First-principles data

C3H2AgN3O3 (P21/c); r2SCAN+rVV10; shear modulus: 10.7 GPa; E-modulus: 29.0 GPa; lateral contraction ratio ν: 0.36; mass per unit volume: 3.14 g/cm3; bulk modulus B: 26.9 GPa; universal anisotropy factor A_U: 14
GaCaBa (P4/nmm, no. 129); r2SCAN meta-GGA; absorptive part of the interband relative permittivity at 3 eV: 8.7; absorptive part of the interband relative permittivity at 5 eV: 3.3
Al2GeSe4 (Cccm, no. 66); HSE06 hybrid DFT; computed min. direct gap: 2.21 eV; computed E_g^SOC: 2.15 eV
V4Mn5O12 (C2/c, no. 15); HSE06 hybrid DFT; computed min. direct gap: 1.95 eV
C9H4CoN2O4 (P21/c); r2SCAN+rVV10; m_h* (DOS): 12 m₀; effective density of states in the valence band at 300 K: 1.1e+21 cm^-3; energy separation to the next valence band of the same spin: 0.00 eV
GaPt3Ti2 (P2/m, no. 10); r2SCAN meta-GGA; computed bandgap energy: 0.00 eV
K3Mg2PuCl9 (P-3m1); r2SCAN+U; principal component of the electric field gradient at the magnesium site: 0.084 ×10²¹ V/m²; η_Q(Mg): 0.06; magnitude of C_Q(Mg): 0.402 MHz; highest-frequency Mg NQR line: 0.120 MHz
Sr3CaIr8 (R3m), 193Ir Mössbauer spectrum; r2SCAN meta-GGA; mean isomer shift δ with respect to metallic iridium: 1.24 mm/s
M-type GdTaO4 (C2/c); HSE06 hybrid DFT; computed min. direct gap: 5.91 eV; computed E_g^SOC: 5.72 eV
Pt2ScSi2 (P4/nmm, no. 129); r2SCAN meta-GGA (remark: metallic, and in good metals electrons carry most of the heat); Pugh ratio (K/G): 3.56; longitudinal wave velocity: 4.89 km/s; transverse speed of sound: 2.21 km/s; v_m: 2.49 km/s; Debye temperature θ_D: 294 K; minimal lattice thermal conductivity (k_min): 0.81 W m⁻¹ K⁻¹
Na2HP3O9 (P-1, no. 2); r2SCAN meta-GGA; Pugh ratio (K/G): 1.67; longitudinal wave velocity: 4.82 km/s; transverse speed of sound: 2.78 km/s; v_m: 3.09 km/s; Debye temperature θ_D: 397 K; minimal lattice thermal conductivity (k_min): 1.1 W m⁻¹ K⁻¹
PdLa2 (Pnma, no. 62); r2SCAN meta-GGA; width of the energy range where the principal components of Re ε differ in sign: 0.00 eV; average interband ε₂ between 800 and 2500 nm: 40
VPdAu2 (P21/m); r2SCAN meta-GGA; mean atomic volume: 16.1 A^3/atom
OsBr6F2 (P2_1/c, no. 14); r2SCAN+rVV10; effective mass of electrons at an angle of 16° to the normal of the (100) plane: 0.90 m₀; electron effective mass along b: 3.1 m₀
Sr2CaPbBr8 (P2/m); r2SCAN+rVV10; average partial charge on strontium by Bader partitioning: 1.60 e; average partial charge on calcium by Bader partitioning: 1.58 e; average partial charge on lead by Bader partitioning: 1.24 e; average partial charge on bromine by Bader partitioning: -0.75 e
C14H14ClN3O2 (P21); r2SCAN+rVV10; n-type DOS effective mass: 5.0 m₀; effective density of states in the conduction band at 300 K: 2.8e+20 cm^-3; energy separation to the next conduction band: 0.00 eV; effective mass of holes: 25 m₀; m_h* (DOS): 14 m₀; effective density of states in the valence band at 300 K: 1.3e+21 cm^-3